{"compound": "Mg3GeS4", "space_group": "I-42m, no. 121", "system": "on the lattice of Mg3GeSe4", "method": "r2SCAN", "mean distance to the nearest neighbour [Å]": 2.594, "mean distance from the S site to its 4 nearest neighbours [Å]": 2.619}
{"compound": "CuAu-type CuInS2", "method": "r2SCAN", "hole mass (harmonic mean over directions) [m_e]": 0.224, "lab value": "CuInS2 (roquesite, I-42d): hole mass 1.3 m_e (Hall effect)"}